DFT results

According to r2SCAN+rVV10, K2Na2NpS4 in C2/m has a Na quadrupolar coupling constant CQ (absolute value) of 2.20 MHz and a highest-frequency Na NQR line of 1.23 MHz. At the r²SCAN level, YMgPt₆ in P4/mmm shows a mean Bader charge on yttrium atoms of 1.79 e, a mean Bader charge on magnesium atoms of 1.66 e and a mean Bader charge on platinum atoms of -0.57 e. At the r²SCAN level, Sc2Ni2Sn in P4/mbm shows an electronic density of states at the Fermi level N(EF) of 0.70 per eV per atom. According to r²SCAN, Y₃Ir₂Ge₄ in C2/m has a Ge 4p electron count per atom (filled states) of 2.9 and a centre of gravity of the occupied Ge 4p states with respect to the Fermi energy of -3.50 eV. According to r2SCAN+rVV10, K₂TlVSe₄ in I-42m has a me* (∥ ab) of 1.7 m_0 and a me* along c of 1.1 m_0. According to r2SCAN+rVV10, CuSbS₃ in R-3 has an elastic shear modulus of 22.6 GPa, an elastic modulus (E) of 58.0 GPa, a Poisson ratio (ν) of 0.28, a density ρ of 4.52 g cm⁻³, a hydrostatic bulk modulus of 32.8 GPa and a universal anisotropy of 7.3. At the r²SCAN level, Sr₂ThZrN₄ in P2/m shows a shortest Zr–N distance of 2.28 angstrom, a shortest Th–N distance of 2.45 angstrom and a shortest Sr–N distance of 2.65 angstrom. According to r²SCAN, Ba(N₃)Cl in P2₁/m has a conduction-band effective mass of 1.00 m_0.